Zn<sub>2</sub>Ag<sub>10</sub>Ca (Fmmm) / DFT (r2SCAN) / width of hyperbolic range: 0.00 eV / mean interband ε2 from 800 to 2500 nm: 44
SnS<sub>2</sub>O<sub>6</sub> (P2<sub>1</sub>/c) / DFT (r2SCAN) / electrons per atom (filled shells, Sn 5s): 0.7 / band centre from the valence band top (filled shells, Sn 5s): -8.77 eV / electrons per atom (filled shells, Sn 5p): 1.0 / band centre from the valence band top (filled shells, Sn 5p): -6.43 eV / electrons per atom (filled shells, S 3p): 2.1 / band centre from the valence band top (filled shells, S 3p): -5.29 eV